| Formula | Symmetry | System | Functional | Remark | Result |
|---|---|---|---|---|---|
| Al2Te3 | I41md, tetragonal | - | WC | - | hole mass (harmonic mean over directions) 0.419 m_e |
| PbNiBr6 | R-3, rhombohedral | - | DFT-HSE06 | - | formation energy -0.50 eV per atom |
| Al5Ga3P7As | R3m, rhombohedral | - | DFT-r2SCAN | - | electron effective mass 0.36 electron masses |
| Hf2V3Co | R-3m | at 15 GPa | DFT (LDA) | - | density of states within about 0.2 eV of the Fermi level 0.852 states/eV per atom |
| CsCl-type ZrCu | - | +3% uniaxial strain along [111] | WC | - | density of states within about 0.2 eV of the Fermi level 1.367 states/eV per atom; mean Fermi velocity 3.007 10⁵ m/s; energy relative to the unstrained cell 6.183 meV/atom; uniaxial stress, positive in tension 3.623 GPa |
| tetragonal SiS2 | - | at 3 GPa | DFT-r2SCAN | - | electron effective mass 0.44 electron masses |
| OsLiF6 | R-3, rhombohedral | - | DFT (LDA) | doubtful: it includes the strain energy of another functional's geometry | formation energy -2.23 eV per atom |
| C6H6F8O6 | C2/c, monoclinic | at 2 GPa | r2SCAN+D3(BJ) | doubtful | hole mass (harmonic mean over directions) 1.941 m_e |